Calculated properties

We ran WC on LiInSnSb2 (P-4m2) (remark: without LO-TO splitting) and found that its top zone-centre optical mode is 254 cm^-1. When hexagonal tungsten monocarbide (P-6m2) (-4.5% equibiaxial strain in (0001), other strain components zero) is calculated with PET-OMat-S (machine-learned potential) (remark: without LO-TO splitting), the top zone-centre optical mode is 682 cm^-1.